DFT results

- a Si dangling bond (backed by one Ge, one O and one Si) near the interface of SiO2 on Si0.5Ge0.5(001) strained to Si, 0.7 Å into the Si0.5Ge0.5 from interface 2, total charge +1, reaction: among the atoms of Si-H + H on an anion, a step that breaks O-H and forms H-H: r²SCAN (remark: one path at one site in one model; the same calculation in HSE06 missed its lab check) energy of the initial state relative to the neutral dangling bond alone, H2 in the gas and a hole at the valence edge of Si0.5Ge0.5 0.58 eV, energy of the final state relative to the neutral dangling bond alone, H2 in the gas and a hole at the valence edge of Si0.5Ge0.5 0.64 eV